HSE06 + transition-state theory with r²SCAN prefactors run on an O vacancy in amorphous InGaZnO4 of low density (5.24 g/cm³), 168-atom sample no. 1 (remark: a learned potential made the glass; not checked against measurements; corrected for the glass's own relaxation) finished: log10 of the defect diffusivity in cm²/s, charge +2, 100 °C = -19.9, log10 of the defect diffusivity in cm²/s, charge +2, 200 °C = -16.1, log10 of the defect diffusivity in cm²/s, charge +2, 300 °C = -13.7, log10 of the defect diffusivity in cm²/s, charge +2, 400 °C = -12.0